compound & symmetry & system & theory & result \\
\hline
AgCSO3F3 & R-3 & - & r2SCAN+rVV10 & 4d-projected electron count per Ag site in the occupied bands 9.9; mean energy of the filled silver 4d states measured from the valence band edge -1.37 eV; 2p-projected electron count per C site in the occupied bands 1.4; mean energy of the filled carbon 2p states measured from the valence band edge -8.69 eV; 3p-projected electron count per S site in the occupied bands 1.4; mean energy of the filled sulfur 3p states measured from the valence band edge -6.86 eV \\
YAg$_2$F$_5$ & Pnma, orthorhombic & - & DFT (r2SCAN) & energy separation between the two highest valence bands 0.00 eV \\
Cr$_2$SnV$_3$(PO$_4$)$_6$ & P1, triclinic & - & r2SCAN+U & calculated energy gap for the semiconducting spin direction 1.77 eV \\
Zr$_2$Ni$_6$Si & C2/m, monoclinic & - & DFT (r2SCAN) & DOS at the Fermi level 0.68 per eV per atom \\
BaLa$_2$ScO$_5$ & Immm, orthorhombic & - & DFT (r2SCAN) & average atomic basin volume of barium from Bader analysis 27.5 Å^3; average atomic basin volume of lanthanum from Bader analysis 19.6 Å^3; average atomic basin volume of scandium from Bader analysis 8.1 Å^3; average atomic basin volume of oxygen from Bader analysis 14.2 Å^3 \\
PaCuPO & P4/nmm, tetragonal & - & DFT (r2SCAN) & average partial charge on protactinium by Bader partitioning 2.30 e; average partial charge on copper by Bader partitioning 0.19 e; average partial charge on phosphorus by Bader partitioning -1.18 e; average partial charge on oxygen by Bader partitioning -1.31 e \\
HfCoRh$_4$Zn$_2$ & P4/mmm, tetragonal & - & DFT (r2SCAN) & C11 322 GPa; C12 112 GPa; C13 173 GPa; C33 271 GPa; C44 108 GPa; C66 52.7 GPa \\
Sc$_3$Fe$_8$Zn & R3m, rhombohedral & - & DFT (r2SCAN) & Sc 3d PDOS at E$_F$ (states/eV/Sc atom) 0.36; Fe 3d PDOS at E$_F$ (states/eV/Fe atom) 0.45; Zn 3d PDOS at E$_F$ (states/eV/Zn atom) 0.016 \\
W2MoTe2Se2S2 & P3m1 & - & r2SCAN+rVV10 & EFG tensor eigenvalue V$_{zz}$ for Mo -7.35 ×10²¹ V/m²; (V$_{xx}$ − V$_{yy}$)/V$_{zz}$ at the Mo site 0.00; Mo quadrupolar coupling magnitude 3.91 MHz; maximum molybdenum nuclear quadrupole resonance (NQR) frequency 1.17 MHz \\
Cu$_2$MnSnTeSe$_3$ & Cm, monoclinic & - & r2SCAN with spin–orbit coupling & MAE/V 0.12 MJ/m³; magnetocrystalline anisotropy energy 0.14 meV per magnetic atom \\
ordered Cs$_{1.5}$K$_{0.5}$CdSn & Pm, monoclinic & - & DFT (r2SCAN) & V/N 45 Å³ per atom \\
AgBiCo2F8 & Cmmm & - & r2SCAN+U & EFG tensor eigenvalue V$_{zz}$ for Ag 7.42 ×10²¹ V/m²; (V$_{xx}$ − V$_{yy}$)/V$_{zz}$ at the Ag site 0.70; EFG tensor eigenvalue V$_{zz}$ for Bi -9.44 ×10²¹ V/m²; (V$_{xx}$ − V$_{yy}$)/V$_{zz}$ at the Bi site 0.81; Bi quadrupolar coupling magnitude 96.3 MHz; maximum bismuth nuclear quadrupole resonance (NQR) frequency 15.2 MHz \\
CrNi2Pd6 & Fmmm & - & DFT (r2SCAN) & resistivity–mean free path product along the worst axis 9.66 ×10⁻¹⁶ Ω m²; charge-current spin polarization P$_j$ -10 % \\
LiAuF$_6$ & R$\bar{3}$, rhombohedral & - & DFT (r2SCAN) & B$_0$ 26 GPa \\
PdAuGe$_2$ & P$\bar{3}$m1, trigonal & - & DFT (r2SCAN) & D(E$_F$) with spin-orbit interaction 0.29 per eV per atom \\
Cs$_2$SrPaSe$_4$ & P2/m, monoclinic & - & r2SCAN+rVV10 & electron m* (∥ b) 2.8 m_e; effective electron mass at 5° to the [101] direction 2.8 m_e; effective electron mass at 3° to the [10$\bar{1}$] direction 10 m_e \\
Sn2ClF3 & P213 & 119Sn Mössbauer spectrum & DFT (r2SCAN) & average Mössbauer isomer shift (IS) referenced to CaSnO$_3$ or SnO$_2$ 3.61 mm/s \\
TlAgCu$_2$F$_8$ & I422, tetragonal & - & r2SCAN+U & V/N 13 Å³ per atom \\
URh6Si4 & P-6m2 & - & DFT (r2SCAN) & color coordinate L* 78; redness (a*) 2; b* value 4; CIELAB chroma 5 \\
Zr$_3$TiN & Pm$\bar{3}$m, cubic & - & DFT (r2SCAN) & ε$_2$^inter(0.5 eV) 56; ε$_2$^inter(0.75 eV) 54; ε$_2$^inter(1 eV) 41; ε$_2$^inter(1.25 eV) 32; ε$_2$^inter(1.5 eV) 24; ε$_2$^inter(2 eV) 16 \\
K$_3$Sc$_2$InO$_6$ & C2/m, monoclinic & - & hybrid DFT (HSE06) & calculated smallest direct band-gap energy E$_g$,dir 5.29 eV; calculated band gap including spin-orbit coupling 5.17 eV \\
SrCaMgSi$_2$O$_7$ & P2$_1$, monoclinic & - & DFT (r2SCAN) & average atomic basin volume of strontium from Bader analysis 17.1 Å^3; average atomic basin volume of calcium from Bader analysis 12.5 Å^3; average atomic basin volume of magnesium from Bader analysis 5.0 Å^3; average atomic basin volume of silicon from Bader analysis 2.8 Å^3; average atomic basin volume of oxygen from Bader analysis 17.0 Å^3 \\
BaMg$_2$GaGe & I4mm, tetragonal & - & DFT (r2SCAN) & rigidity modulus 36.7 GPa; Young's modulus E 86.7 GPa; Poisson coefficient 0.18; mass density 4.33 g/cm³; bulk modulus 45.3 GPa; elastic anisotropy index Aᵁ 0.26 \\
Ca$_5$AgGa$_4$ & P4/mmm, tetragonal & - & DFT (r2SCAN) & reflectivity for light of wavelength 450 nm 51 %; reflectivity for light of wavelength 550 nm 65 %; reflectivity for light of wavelength 633 nm 71 %; reflectivity for light of wavelength 650 nm 72 % \\